We ran DFT (r2SCAN) on Zr3MnCo7Ir (space group R3m, #160) and found that its product of resistivity and electron mean free path along the least favourable axis is 20.1 ×10⁻¹⁶ Ω m² and its spin polarization P of the electric current is 4 %.

We ran DFT (r2SCAN) on Cr2FeN (space group Cmcm, #63) and found that its product of resistivity and electron mean free path along the least favourable axis is 117 ×10⁻¹⁶ Ω m².